compound, space group, system, functional, remark, magnetization M [μB/atom], measured
AlFeLa2O6, "R-3, #148", -, PBEsol, doubtful, 0.10, -
Al8Fe4Hf, "I4/mmm, #139", -, PBE, -, 0.36, -
Ti2NbHfO8, "Pm, #6", -, PBE, -, 0.06, -
Co5CdO6, "P3m1, #156", under an applied pressure of 8 GPa, vdW-DF-C09, -, 1.15, -
HfZrVN3, I4mm, -, PBEsol, doubtful, 0.15, -
L12 PtFe3, -, -, WC, -, 2.11, "saturation moment per atom 2.2 μB (Cu3Au (L1_2) type, ordered, extrapolated to 0 K, magnetization)"
SnFeBa2O6, "P4/mmm, #123", -, PBE, -, 0.37, -
AlFe2BiO6, "R3, #146", "[1-100], [0001] shear strain component = +3.6%", LDA, -, 0.00, -
CdMn, "Pm-3m, #221", -, RPBE, not the ground state, 1.97, -
B2 CoFe, Pm-3m, -3% biaxial strain in the (001) plane, r²SCAN, -, 2.35, "unstrained CoFe (ordered CsCl type, Pm-3m): saturation moment per atom 2.5 μB (298 K, atomically ordered, approximate value)"
CoAlRuTa, "Pmmm, #47", lattice parameters set to TaRuIrCo values, r²SCAN, -, 0.11, -
W15Co, Pm-3m, -, PBEsol, -, 0.11, -